Computed values

La2Ru3Ge (R-3m) was studied in PBEsol, where its total magnetic moment per atom equals 0.0 μ_B/atom. CuBiSe2 (P3m1) was studied in r2SCAN+rVV10, where its E_f equals -0.3 eV/atom. As measured, CuBiSe2 (phase not stated) has a formation enthalpy of -105.9 kJ/mol (298 K, EMF).